* amorphous SiO2 with 4.1 OH per nm², band of the twist of CH2 bonded to C and N (mixed with the rock of CH3 bonded to C; 3 modes per cell) at the reacting site before the step O-H* + O-Hf(NEtMe)3* → (O)2Hf(NEtMe)2* + HNEtMe (earlier: Hf(NEtMe)4 binds at O-H and loses NEtMe as HNEtMe), 1.5 nm² cell: rev-vdW-DF2 (remark: such values missed their lab check in r2SCAN+rVV10; one small patch, and a learned potential made the glass) harmonic band position averaged over modes with intensities as weights 1274 cm^-1